First-principles data

## tetragonal Cs4 O4 Rh1 in I4/m, tetragonal
r²SCAN results
remark: not the ground state
ΔEf: -1.27 eV per atom

## monoclinic C2 Mo3 N2 Zr1 in C2/m, monoclinic
r²SCAN results
ΔEf: -0.48 eV per atom

## monoclinic Ga3 In3 P4 Sb2 in Cm, monoclinic
MS-PBEl results
remark: doubtful: it includes the strain energy of another functional's geometry
ΔEf: -0.18 eV per atom

## Fe5CoPt4 in Pmmm
r²SCAN+rVV10 results
remark: doubtful: it includes the strain energy of another functional's geometry
ΔEf: -0.26 eV per atom

## PbSnSSe in Cm
r²SCAN results
ΔEf: -0.55 eV per atom

## orthorhombic Cd1 Ra1 Sb2 Sr1 in Cmc2_1, orthorhombic
SCAN+rVV10 results
remark: doubtful: it includes the strain energy of another functional's geometry
ΔEf: -0.95 eV per atom

## orthorhombic Mg1 Sn1 Sr1 in Pnma, orthorhombic
mBEEF results
ΔEf: -0.60 eV per atom

## orthorhombic Cd1 Pb4 S5 in Immm, orthorhombic
vdW-DF2 results
remark: doubtful: it includes the strain energy of another functional's geometry
ΔEf: -0.67 eV per atom

## GdCr2Si2 in I4/mmm
HSE06 results
remark: doubtful: it includes the strain energy of another functional's geometry
ΔEf: -0.24 eV per atom

## monoclinic Ge2 Ni1 Ru3 Si1 Zr2 in Pm, monoclinic
LAK results
remark: doubtful: it includes the strain energy of another functional's geometry
ΔEf: -0.57 eV per atom

## rhombohedral Ba1 Ca2 O12 Sr1 Ti2 Zr2 in R3m, rhombohedral
LAK results
remark: doubtful: it includes the strain energy of another functional's geometry
ΔEf: -3.49 eV per atom

## rhombohedral As2 In5 N2 Sb1 in R3m, rhombohedral
PET-OMAD-S (machine-learned potential) results
ΔEf: 0.15 eV per atom

## B-vanadium pentoxide in C2/c, monoclinic
PBEsol results
ΔEf: -2.31 eV per atom
measured: V2O5 (Pmmn): formation enthalpy = -1558 kJ/mol (298 K)

## tetragonal Ag1 Au1 Rh1 Zn3 in I4/mmm, tetragonal
HSE06 results
ΔEf: -0.34 eV per atom

## monoclinic Co1 I1 Te1 in P2_1/m, monoclinic, sheet, 1-layer slab
rev-vdW-DF2 results
ΔEf: -0.22 eV per atom

## HfNiGe2 in P4/nmm
HSE06 results
remark: doubtful: it includes the strain energy of another functional's geometry
ΔEf: -0.53 eV per atom

## tetragonal Co2 Mo1 Ti3 in P4/mmm, tetragonal
r²SCAN+rVV10 results
ΔEf: -0.23 eV per atom

## monoclinic C3 Ti2 W2 in C2/m, monoclinic
HSE06 results
remark: doubtful: it includes the strain energy of another functional's geometry
ΔEf: -0.61 eV per atom

## PtPd2Al in I4/mcm
PET-OMAD-S (machine-learned potential) results
ΔEf: -0.68 eV per atom

## Ca3RhCu in Pmmn
GAM results
remark: doubtful: it relaxed to a cell whose proportions differ from the given one's by over 8%
ΔEf: -0.02 eV per atom

## tetragonal Pb1 Pd2 Sc2 in P4/mbm, tetragonal
PBEsol results
ΔEf: -0.80 eV per atom

## monoclinic Cd2 Mg2 S3 Te1 in Cm, monoclinic
MACE-MPA-0+D3(BJ) (machine-learned potential) results
ΔEf: -0.92 eV per atom

## tetragonal Ga3 Ni1 Sr1 in I4mm, tetragonal
PET-OMat-S (machine-learned potential) results
ΔEf: -0.43 eV per atom

## monoclinic As1 Pd3 Pt1 in C2/m, monoclinic
N12 results
ΔEf: -0.31 eV per atom

## tetragonal P3 Pd4 Sr2 in I-4m2, tetragonal
PET-OMat-S (machine-learned potential) results
ΔEf: -0.88 eV per atom

## MgPrPtIn3 in Pmma
PBEsol results
ΔEf: -0.58 eV per atom

## Zn3SeTe2 in Cc
GAM results
remark: doubtful: it includes the strain energy of another functional's geometry
ΔEf: -0.37 eV per atom

## orthorhombic Hg1 Mg2 S3 Sn1 Te1 in Imm2, orthorhombic
LDA results
remark: doubtful: it includes the strain energy of another functional's geometry
ΔEf: -0.83 eV per atom

## tetragonal Ag1 Pd2 Zn1 in P4/mmm, tetragonal
r²SCAN results
ΔEf: -0.39 eV per atom

## orthorhombic Hf1 N1 Sn1 Zn1 in Cmcm, orthorhombic
HSE06 results
ΔEf: -0.24 eV per atom

## rhombohedral Pt1 V4 in R-3m, rhombohedral
PBEsol results
ΔEf: -0.29 eV per atom

## tetragonal Ru1 Si1 Y1 in P4/nmm, tetragonal
optB86b-vdW results
remark: doubtful: it includes the strain energy of another functional's geometry
ΔEf: -0.82 eV per atom